Calculated properties

SiO adsorbed on the (101̄2) facet of TaSi₂ with Si as the terminating layer; rev-vdW-DF2 (remark: this method missed its lab check on binding energies); adsorption Gibbs free energy ΔG_ads(T, p) at T = 200 °C and p = 10 Pa, harmonic approximation: -1.45 eV; adsorption Gibbs free energy ΔG_ads(T, p) at T = 300 °C and p = 10 Pa, harmonic approximation: -1.20 eV; adsorption Gibbs free energy ΔG_ads(T, p) at T = 400 °C and p = 10 Pa, harmonic approximation: -0.95 eV
SiI2 adsorbed on Si-terminated NbSi2(10-12); r2SCAN+rVV10//rev-vdW-DF2 (remark: the same calculation in rev-vdW-DF2 missed its lab check on binding energies; the surface itself rearranges; some starts fell apart, so it may be short-lived); adsorption Gibbs free energy ΔG_ads(T, p) at T = 200 °C and p = 10 Pa, harmonic approximation: -1.50 eV; adsorption Gibbs free energy ΔG_ads(T, p) at T = 300 °C and p = 10 Pa, harmonic approximation: -1.23 eV; adsorption Gibbs free energy ΔG_ads(T, p) at T = 400 °C and p = 10 Pa, harmonic approximation: -0.97 eV
HF/Mo(111); RPBE//rev-vdW-DF2 (remark: the same calculation in rev-vdW-DF2 missed its lab check on binding energies); adsorption Gibbs free energy ΔG_ads(T, p) at T = 200 °C and p = 10 Pa, harmonic approximation: 0.71 eV; adsorption Gibbs free energy ΔG_ads(T, p) at T = 300 °C and p = 10 Pa, harmonic approximation: 0.92 eV; adsorption Gibbs free energy ΔG_ads(T, p) at T = 400 °C and p = 10 Pa, harmonic approximation: 1.12 eV
BH₂Br/W(110); optB88-vdW//rev-vdW-DF2 (remark: the same calculation in rev-vdW-DF2 missed its lab check on binding energies); adsorption Gibbs free energy ΔG_ads(T, p) at T = 200 °C and p = 10 Pa, harmonic approximation: -1.62 eV; adsorption Gibbs free energy ΔG_ads(T, p) at T = 300 °C and p = 10 Pa, harmonic approximation: -1.35 eV; adsorption Gibbs free energy ΔG_ads(T, p) at T = 400 °C and p = 10 Pa, harmonic approximation: -1.09 eV
RuO3 adsorbed on Ru(0001); RPBE//rev-vdW-DF2 (remark: the same calculation in rev-vdW-DF2 missed its lab check on binding energies); adsorption Gibbs free energy ΔG_ads(T, p) at T = 200 °C and p = 10 Pa, harmonic approximation: -2.12 eV; adsorption Gibbs free energy ΔG_ads(T, p) at T = 300 °C and p = 10 Pa, harmonic approximation: -1.84 eV; adsorption Gibbs free energy ΔG_ads(T, p) at T = 400 °C and p = 10 Pa, harmonic approximation: -1.55 eV
Mo₂N(001) slab (β phase, Mo/N termination) with Mo(CO)₆ adsorbed; r2SCAN+rVV10//rev-vdW-DF2 (remark: the same calculation in rev-vdW-DF2 missed its lab check on binding energies); adsorption Gibbs free energy ΔG_ads(T, p) at T = 200 °C and p = 10 Pa, harmonic approximation: -2.62 eV; adsorption Gibbs free energy ΔG_ads(T, p) at T = 300 °C and p = 10 Pa, harmonic approximation: -2.29 eV; adsorption Gibbs free energy ΔG_ads(T, p) at T = 400 °C and p = 10 Pa, harmonic approximation: -1.98 eV
SiBr₃N(CH₃)₂ adsorbate on the Si termination of hexagonal MoSi₂(101̄1); r2SCAN+rVV10//rev-vdW-DF2 (remark: the same calculation in rev-vdW-DF2 missed its lab check on binding energies); adsorption Gibbs free energy ΔG_ads(T, p) at T = 200 °C and p = 10 Pa, harmonic approximation: 0.67 eV; adsorption Gibbs free energy ΔG_ads(T, p) at T = 300 °C and p = 10 Pa, harmonic approximation: 0.96 eV; adsorption Gibbs free energy ΔG_ads(T, p) at T = 400 °C and p = 10 Pa, harmonic approximation: 1.24 eV
cyclo-C(CO)CHCHCHCH adsorption structure on Rh(211); optB88-vdW//rev-vdW-DF2 (remark: the same calculation in rev-vdW-DF2 missed its lab check on binding energies); adsorption Gibbs free energy ΔG_ads(T, p) at T = 200 °C and p = 10 Pa, harmonic approximation: -2.13 eV; adsorption Gibbs free energy ΔG_ads(T, p) at T = 300 °C and p = 10 Pa, harmonic approximation: -1.82 eV; adsorption Gibbs free energy ΔG_ads(T, p) at T = 400 °C and p = 10 Pa, harmonic approximation: -1.51 eV
C₂H₆(ads) on CoSi(100) with Co/Si termination; r2SCAN+rVV10//rev-vdW-DF2 (remark: the same calculation in rev-vdW-DF2 missed its lab check on binding energies; the slab's lower magnetic state isn't used); adsorption Gibbs free energy ΔG_ads(T, p) at T = 200 °C and p = 10 Pa, harmonic approximation: 0.57 eV; adsorption Gibbs free energy ΔG_ads(T, p) at T = 300 °C and p = 10 Pa, harmonic approximation: 0.77 eV; adsorption Gibbs free energy ΔG_ads(T, p) at T = 400 °C and p = 10 Pa, harmonic approximation: 0.97 eV
Ti(N(CH3)2)2Cl2 adsorbed on Al-terminated Al3Ti(110); optB88-vdW//rev-vdW-DF2 (remark: the same calculation in rev-vdW-DF2 missed its lab check on binding energies); adsorption Gibbs free energy ΔG_ads(T, p) at T = 200 °C and p = 10 Pa, harmonic approximation: -0.46 eV; adsorption Gibbs free energy ΔG_ads(T, p) at T = 300 °C and p = 10 Pa, harmonic approximation: -0.11 eV; adsorption Gibbs free energy ΔG_ads(T, p) at T = 400 °C and p = 10 Pa, harmonic approximation: 0.25 eV
SiHF₃ on the Si-terminated C49-TiSi₂(021) surface (a < c < b); r2SCAN+rVV10//rev-vdW-DF2 (remark: the same calculation in rev-vdW-DF2 missed its lab check on binding energies); adsorption Gibbs free energy ΔG_ads(T, p) at T = 200 °C and p = 10 Pa, harmonic approximation: 0.87 eV; adsorption Gibbs free energy ΔG_ads(T, p) at T = 300 °C and p = 10 Pa, harmonic approximation: 1.08 eV; adsorption Gibbs free energy ΔG_ads(T, p) at T = 400 °C and p = 10 Pa, harmonic approximation: 1.29 eV
C₂H₂ bound to the Si-terminated (210) face of HfSi (unit cell with b < c < a); RPBE//rev-vdW-DF2 (remark: the same calculation in rev-vdW-DF2 missed its lab check on binding energies); adsorption Gibbs free energy ΔG_ads(T, p) at T = 200 °C and p = 10 Pa, harmonic approximation: -0.35 eV; adsorption Gibbs free energy ΔG_ads(T, p) at T = 300 °C and p = 10 Pa, harmonic approximation: -0.09 eV; adsorption Gibbs free energy ΔG_ads(T, p) at T = 400 °C and p = 10 Pa, harmonic approximation: 0.17 eV
OCHCHCO/Co(0001); r2SCAN+rVV10//rev-vdW-DF2 (remark: the same calculation in rev-vdW-DF2 missed its lab check on binding energies); adsorption Gibbs free energy ΔG_ads(T, p) at T = 200 °C and p = 10 Pa, harmonic approximation: -0.93 eV; adsorption Gibbs free energy ΔG_ads(T, p) at T = 300 °C and p = 10 Pa, harmonic approximation: -0.63 eV; adsorption Gibbs free energy ΔG_ads(T, p) at T = 400 °C and p = 10 Pa, harmonic approximation: -0.34 eV
SiO(ads) on NiSi(111) with Ni/Si termination; rev-vdW-DF2 (remark: this method missed its lab check on binding energies); adsorption Gibbs free energy ΔG_ads(T, p) at T = 200 °C and p = 10 Pa, harmonic approximation: -1.83 eV; adsorption Gibbs free energy ΔG_ads(T, p) at T = 300 °C and p = 10 Pa, harmonic approximation: -1.57 eV; adsorption Gibbs free energy ΔG_ads(T, p) at T = 400 °C and p = 10 Pa, harmonic approximation: -1.31 eV
RuH₂(PF₃)₄ on the Ru/Si-terminated CsCl-type RuSi(110) surface; rev-vdW-DF2 (remark: this method missed its lab check on binding energies); adsorption Gibbs free energy ΔG_ads(T, p) at T = 200 °C and p = 10 Pa, harmonic approximation: 0.63 eV; adsorption Gibbs free energy ΔG_ads(T, p) at T = 300 °C and p = 10 Pa, harmonic approximation: 0.93 eV; adsorption Gibbs free energy ΔG_ads(T, p) at T = 400 °C and p = 10 Pa, harmonic approximation: 1.24 eV
SiH₃Cl adsorbed on the (111) facet of CoSi₂ with Si as the terminating layer; optB88-vdW//rev-vdW-DF2 (remark: the same calculation in rev-vdW-DF2 missed its lab check on binding energies); adsorption Gibbs free energy ΔG_ads(T, p) at T = 200 °C and p = 10 Pa, harmonic approximation: 0.72 eV; adsorption Gibbs free energy ΔG_ads(T, p) at T = 300 °C and p = 10 Pa, harmonic approximation: 0.93 eV; adsorption Gibbs free energy ΔG_ads(T, p) at T = 400 °C and p = 10 Pa, harmonic approximation: 1.14 eV
CH₃CH₂CH₂CH₃(ads) on Al₃Sc(111) with Al/Sc termination; r2SCAN+rVV10//rev-vdW-DF2 (remark: the same calculation in rev-vdW-DF2 missed its lab check on binding energies); adsorption Gibbs free energy ΔG_ads(T, p) at T = 200 °C and p = 10 Pa, harmonic approximation: 0.71 eV; adsorption Gibbs free energy ΔG_ads(T, p) at T = 300 °C and p = 10 Pa, harmonic approximation: 0.93 eV; adsorption Gibbs free energy ΔG_ads(T, p) at T = 400 °C and p = 10 Pa, harmonic approximation: 1.16 eV
CH₃N(CH₃)CHCH₂(ads) on NiAl(110) with Al/Ni termination; rev-vdW-DF2 (remark: this method missed its lab check on binding energies); adsorption Gibbs free energy ΔG_ads(T, p) at T = 200 °C and p = 10 Pa, harmonic approximation: 0.50 eV; adsorption Gibbs free energy ΔG_ads(T, p) at T = 300 °C and p = 10 Pa, harmonic approximation: 0.79 eV; adsorption Gibbs free energy ΔG_ads(T, p) at T = 400 °C and p = 10 Pa, harmonic approximation: 1.08 eV
SiH₃N(C(CH₃)(NCH₃))(CH₃) on the Ni-terminated δ-Ni₂Si(100) surface (b < a < c); r2SCAN+rVV10//rev-vdW-DF2 (remark: the same calculation in rev-vdW-DF2 missed its lab check on binding energies; some starts fell apart, so it may be short-lived); adsorption Gibbs free energy ΔG_ads(T, p) at T = 200 °C and p = 10 Pa, harmonic approximation: -1.70 eV; adsorption Gibbs free energy ΔG_ads(T, p) at T = 300 °C and p = 10 Pa, harmonic approximation: -1.39 eV; adsorption Gibbs free energy ΔG_ads(T, p) at T = 400 °C and p = 10 Pa, harmonic approximation: -1.07 eV
SiH₃Cl adsorbed on the (111) facet of NiSi₂ with Si as the terminating layer; r2SCAN+rVV10//rev-vdW-DF2 (remark: the same calculation in rev-vdW-DF2 missed its lab check on binding energies); adsorption Gibbs free energy ΔG_ads(T, p) at T = 200 °C and p = 10 Pa, harmonic approximation: 0.78 eV; adsorption Gibbs free energy ΔG_ads(T, p) at T = 300 °C and p = 10 Pa, harmonic approximation: 0.99 eV; adsorption Gibbs free energy ΔG_ads(T, p) at T = 400 °C and p = 10 Pa, harmonic approximation: 1.20 eV
HI(ads) on CoAl(110) with Al/Co termination; r2SCAN+rVV10//rev-vdW-DF2 (remark: the same calculation in rev-vdW-DF2 missed its lab check on binding energies; the slab's lower magnetic state isn't used); adsorption Gibbs free energy ΔG_ads(T, p) at T = 200 °C and p = 10 Pa, harmonic approximation: 0.31 eV; adsorption Gibbs free energy ΔG_ads(T, p) at T = 300 °C and p = 10 Pa, harmonic approximation: 0.53 eV; adsorption Gibbs free energy ΔG_ads(T, p) at T = 400 °C and p = 10 Pa, harmonic approximation: 0.74 eV
Cu(P(CH3)3)(acac) adsorbed on Al-terminated θ-CuAl2(001), acac: acetylacetonate; r2SCAN+rVV10//rev-vdW-DF2 (remark: the same calculation in rev-vdW-DF2 missed its lab check on binding energies; a bond is so stretched that an adsorbate may be little more than its pieces); adsorption Gibbs free energy ΔG_ads(T, p) at T = 200 °C and p = 10 Pa, harmonic approximation: -2.37 eV; adsorption Gibbs free energy ΔG_ads(T, p) at T = 300 °C and p = 10 Pa, harmonic approximation: -2.04 eV; adsorption Gibbs free energy ΔG_ads(T, p) at T = 400 °C and p = 10 Pa, harmonic approximation: -1.71 eV
BH2OCH(CH2N(CH3)2)(CH3) adsorbed on Cu(111); rev-vdW-DF2 (remark: this method missed its lab check on binding energies); adsorption Gibbs free energy ΔG_ads(T, p) at T = 200 °C and p = 10 Pa, harmonic approximation: 0.67 eV; adsorption Gibbs free energy ΔG_ads(T, p) at T = 300 °C and p = 10 Pa, harmonic approximation: 0.94 eV; adsorption Gibbs free energy ΔG_ads(T, p) at T = 400 °C and p = 10 Pa, harmonic approximation: 1.21 eV
C₂H₂(ads) on HfN(100) with Hf/N termination; rev-vdW-DF2 (remark: this method missed its lab check on binding energies; the program warned about an electronic state); adsorption Gibbs free energy ΔG_ads(T, p) at T = 200 °C and p = 10 Pa, harmonic approximation: -0.62 eV; adsorption Gibbs free energy ΔG_ads(T, p) at T = 300 °C and p = 10 Pa, harmonic approximation: -0.37 eV; adsorption Gibbs free energy ΔG_ads(T, p) at T = 400 °C and p = 10 Pa, harmonic approximation: -0.13 eV
ring fragment cyclo[CH₂CH₂CH₂CH₂CH₂] adsorbed on the Al-terminated RuAl(100) facet; r2SCAN+rVV10//rev-vdW-DF2 (remark: the same calculation in rev-vdW-DF2 missed its lab check on binding energies); adsorption Gibbs free energy ΔG_ads(T, p) at T = 200 °C and p = 10 Pa, harmonic approximation: 0.72 eV; adsorption Gibbs free energy ΔG_ads(T, p) at T = 300 °C and p = 10 Pa, harmonic approximation: 0.94 eV; adsorption Gibbs free energy ΔG_ads(T, p) at T = 400 °C and p = 10 Pa, harmonic approximation: 1.17 eV
Ir(Me-amd)(CO)2 adsorbed on Al/Ir-terminated IrAl(110), Me-amd: N,N'-dimethylacetamidinate; r2SCAN+rVV10//rev-vdW-DF2 (remark: the same calculation in rev-vdW-DF2 missed its lab check on binding energies); adsorption Gibbs free energy ΔG_ads(T, p) at T = 200 °C and p = 10 Pa, harmonic approximation: -1.78 eV; adsorption Gibbs free energy ΔG_ads(T, p) at T = 300 °C and p = 10 Pa, harmonic approximation: -1.43 eV; adsorption Gibbs free energy ΔG_ads(T, p) at T = 400 °C and p = 10 Pa, harmonic approximation: -1.09 eV